DFT results

Compound & Method & Remark & Result \\
\hline
Cd(0001) on La-ended La2SiO5(010) (X1 oxyorthosilicate structure) & r²SCAN+rVV10 & this method failed a lab check: a work of adhesion's change between two substrates & interfacial work of separation 0.600 J m⁻²; work of adhesion (capped at twice the metal surface energy) 0.600 J m⁻² \\
tetragonal strontium orthotitanate (110)/cubic beryllium sulfide (110) interface & r²SCAN+rVV10 & - & interfacial work of separation 1.32 J m⁻²; minimum atom–atom distance between film and substrate 1.55 angstrom; interface dipole potential step ΔV -2.05 eV \\
cubic mercuric fluoride (110)/monoclinic tricalcium tungstate (010) interface & r²SCAN+rVV10 & - & interfacial work of separation 1.77 J m⁻²; minimum atom–atom distance between film and substrate 2.00 angstrom; interface dipole potential step ΔV -0.408 eV \\
tetragonal ditungsten boride (101)/tetragonal dimolybdenum boride (101) interface, lattice match 2 & r²SCAN+rVV10 & - & interfacial work of separation 7.46 J m⁻²; minimum atom–atom distance between film and substrate 2.39 angstrom; work function difference (film minus the substrate) 0.341 eV \\
titanium dioxide (110) [P4$_{2}$/mnm]/cubic boron nitride (110) interface & r²SCAN+rVV10 & - & interfacial work of separation 0.377 J m⁻²; minimum atom–atom distance between film and substrate 1.51 angstrom; interface dipole potential step ΔV -0.848 eV \\
trigonal neodymium oxide (0001)/hexagonal Sr$_{3}$GaN$_{3}$(0001) interface & r²SCAN+rVV10 & - & interfacial work of separation 1.16 J m⁻²; minimum atom–atom distance between film and substrate 2.15 angstrom; interface dipole potential step ΔV 1.24 eV \\
cubic niobium carbide (100)/cubic scandium trialuminide (100) interface & r²SCAN+rVV10 & - & interfacial work of separation 1.95 J m⁻²; minimum atom–atom distance between film and substrate 2.12 angstrom; work function difference (film minus the substrate) -0.0622 eV \\
Fm-3m LiF(100) on R-3m Cs2O(10-14), fit 2 & r²SCAN+rVV10 & - & interfacial work of separation 0.427 J m⁻²; minimum atom–atom distance between film and substrate 1.92 angstrom; interface dipole potential step ΔV 1.77 eV \\
R-3c Al2O3(0001) on R-3c Cr2O3(0001) & r²SCAN+rVV10 & - & interfacial work of separation 3.68 J m⁻²; minimum atom–atom distance between film and substrate 1.98 angstrom; interface dipole potential step ΔV 0.451 eV \\
hexagonal tantalum disulfide (0001)/monoclinic niobium diantimonide (20$\bar{1}$) interface & r²SCAN+rVV10 & - & interfacial work of separation 0.642 J m⁻²; minimum atom–atom distance between film and substrate 2.60 angstrom; work function difference (film minus the substrate) 1.26 eV \\
hexagonal zirconium(0001)/tetragonal yttrium disilicide (001) interface & r²SCAN+rVV10 & - & interfacial work of separation 3.50 J m⁻²; minimum atom–atom distance between film and substrate 2.61 angstrom; work function difference (film minus the substrate) -0.185 eV \\
P63mc PbI2(0001) [4H polytype] on R-3c Al2O3(01-12), fit 2 & r²SCAN+rVV10 & - & interfacial work of separation 0.265 J m⁻²; minimum atom–atom distance between film and substrate 3.24 angstrom; interface dipole potential step ΔV -0.129 eV \\